In8P3As5 (Amm2), Amm2-ordered, unlike-pair fraction 54%
functional: SevenNet-0 (machine-learned potential)
energy relative to the Amm2 order with 42% unlike pairs: -0.016 meV/atom